Calculated properties

- monoclinic CaMgO4 [P21/c]: hybrid DFT (HSE06) energy of mixing from MgO2 and CaO2 in the Pa-3 structure 28.22 meV/atom